With PET-MAD-S 1.6 (machine-learned potential), we obtain for PtTa2 (No. 140) a volume of 18 Å³ per atom. With MACE-MPA-0 (machine-learned potential), we obtain for Sr6MgAg (I4/mmm) a lowest optical phonon at the zone centre (negative if imaginary) of 35.27 cm⁻¹.